crystal  case  functional  remark  energy change on moving that oxygen atom into the electrode [eV]
TiN/o-ZrO2/TiN stack in short circuit ((001)-oriented Pca2_1 film, Ti-terminated (111) electrodes)  8 cation planes thick, rock-salt TiN strained to fit the film, abrupt single-domain model, polarization counted from cubic fluorite, polarized from bottom to top, with one O moved from the film's outermost layer into the electrode at the top interface, one per 80 Å², neutral cell  LDA on r²SCAN+rVV10 geometries  the same calculation in r2SCAN+rVV10 missed its lab check; an electrode reconstructed; the defect may be spread over several sites  -0.40
MFM capacitor at V = 0 (film: Pca21 HfO2 (001), both electrodes: Ir (110))  8 cation planes thick, fcc Ir strained to fit the film, abrupt single-domain model, polarization counted from cubic fluorite, polarized from bottom to top, with one O moved from the film's outermost layer into the electrode at the top interface, one per 79 Å², neutral cell  r²SCAN+rVV10  this method missed its lab check; an electrode reconstructed; the defect may be spread over several sites  4.57